With r2SCAN meta-GGA, we obtain for CaRhInSn (space group Cmc21) (at 2 GPa) a B<sub>0</sub> of 86 GPa. With r2SCAN meta-GGA, we obtain for AgSeO3 (space group P21/m) a B<sub>0</sub> of 80 GPa. With PET-MAD-S 1.6 (machine-learned potential), we obtain for Ag<sub>6</sub>AlMg<sub>5</sub> (space group No. 71) a B<sub>0</sub> of 71 GPa. With MACE-MPA-0 (machine-learned potential), we obtain for AlSbSi (space group No. 164) a B<sub>0</sub> of 57 GPa. Calculations on hcp Y (space group P63/mmc) with DFT (PBEsol) yield a B<sub>0</sub> of 42 GPa. When Y (P63/mmc) is measured, the bulk modulus is 41.2 GPa (hexagonal). Calculations on Cd2SnSiAs4 (space group Ama2) with PET-OMAD-S (machine-learned potential) yield a B<sub>0</sub> of 57 GPa. Calculations on Ag<sub>3</sub>Au<sub>8</sub> (space group No. 12) with r2SCAN meta-GGA yield a B<sub>0</sub> of 138 GPa. With rVV10, we obtain for HfMoSe3Te (space group P3m1) a B<sub>0</sub> of 38 GPa. With DFT (PBEsol), we obtain for AlMn<sub>5</sub>Tl<sub>2</sub> (space group No. 139) (remark: not the ground state) a B<sub>0</sub> of 117 GPa. With HSE06 hybrid DFT, we obtain for Ti2GaN (space group R-3m) a B<sub>0</sub> of 175 GPa. Experimentally, Ti2GaN (hexagonal) has a bulk modulus of 189 GPa (from compression to about 50 GPa). Calculations on AlCu<sub>3</sub>In<sub>2</sub>Y<sub>3</sub> (space group No. 40) with MACE-MPA-0 (machine-learned potential) yield a B<sub>0</sub> of 77 GPa. With SevenNet-l3i5 (machine-learned potential), we obtain for AgNi3Au3In3 (space group P3m1) a B<sub>0</sub> of 98 GPa. Calculations on Cu<sub>2</sub>ScTe<sub>4</sub>Y (space group No. 10) with MACE-MPA-0+D3(BJ) (machine-learned potential) yield a B<sub>0</sub> of 47 GPa. Calculations on AsCa<sub>4</sub>ClS<sub>2</sub> (space group No. 139) with DFT (PBEsol) yield a B<sub>0</sub> of 51 GPa. Calculations on AgAl<sub>2</sub>S<sub>4</sub> (space group No. 111) with MACE-MPA-0 (machine-learned potential) yield a B<sub>0</sub> of 37 GPa. Calculations on BiCu<sub>2</sub>In<sub>3</sub> (space group No. 42) with r2SCAN meta-GGA yield a B<sub>0</sub> of 68 GPa. Calculations on HfS<sub>4</sub>Sn (space group No. 164) (on the lattice of HfTiS4) with rVV10 yield a B<sub>0</sub> of 61 GPa. With rev-vdW-DF2, we obtain for AtHfN (space group No. 59) a B<sub>0</sub> of 41 GPa. Calculations on Mo<sub>5</sub>Ta<sub>6</sub>W (space group No. 71) with DFT (PBEsol) yield a B<sub>0</sub> of 250 GPa. With vdW-DF-C09, we obtain for BrCl<sub>2</sub>I (space group No. 2) a B<sub>0</sub> of 18 GPa. Calculations on C<sub>3</sub>N<sub>2</sub>Ti<sub>3</sub>V<sub>2</sub> (space group No. 139) with MACE-MPA-0 (machine-learned potential) yield a B<sub>0</sub> of 288 GPa. Calculations on CoPd5 (space group Amm2) with PET-OMat-S (machine-learned potential) yield a B<sub>0</sub> of 159 GPa. With HSE06 hybrid DFT, we obtain for CaINSr (space group No. 186) a B<sub>0</sub> of 49 GPa. Calculations on Sr4Al5Zn (space group Amm2) with SevenNet-0 (machine-learned potential) (remark: doubtful: it relaxed to a cell whose proportions differ from the given one's by over 8%) yield a B<sub>0</sub> of 32 GPa. Calculations on BaPbHgO2Cl2 (space group Cm) with MACE-MPA-0+D3(BJ) (machine-learned potential) yield a B<sub>0</sub> of 36 GPa. Calculations on Co<sub>7</sub>Cu<sub>5</sub> (space group No. 156) with MACE-MPA-0 (machine-learned potential) yield a B<sub>0</sub> of 163 GPa. With MACE-MPA-0 (machine-learned potential), we obtain for Al<sub>3</sub>AsInSb<sub>3</sub> (space group No. 25) (on the lattice of InAl3PSb3) a B<sub>0</sub> of 62 GPa. Calculations on Hf4Pt4InGaSb2 (space group I-4) with PET-OMat-S (machine-learned potential) yield a B<sub>0</sub> of 138 GPa. Calculations on Al<sub>7</sub>Ta<sub>6</sub> (space group No. 166) with PET-OMat-S (machine-learned potential) yield a B<sub>0</sub> of 153 GPa. With r2SCAN meta-GGA, we obtain for Hf2CS (space group P63/mmc) (on the lattice of Hf2CSe) a B<sub>0</sub> of 136 GPa. Calculations on Si3CSe8 (space group C2) with r2SCAN meta-GGA yield a B<sub>0</sub> of 20 GPa. With PET-OMat-S (machine-learned potential), we obtain for Al<sub>4</sub>C<sub>2</sub>SeSn (space group No. 187) a B<sub>0</sub> of 120 GPa.